Simulation summary

Compound  Symmetry  System  Method  Remark  γ_surf [J/m2]
BiSeI (bismuth selenoiodide)  Pnma  (010) facet, 6.3 Å film  LDA  doubtful: it includes the strain energy of another functional's geometry  0.47
MoRhPt(110) surface  I4mm  5.8 Å film  r²SCAN  -  2.76
MgTmSn(100) surface  I4/mmm  4.4 Å film  PBEsol  -  0.96
AgAsS  Pnma  (001) surface, 14.8 Å film  PBEsol  -  0.81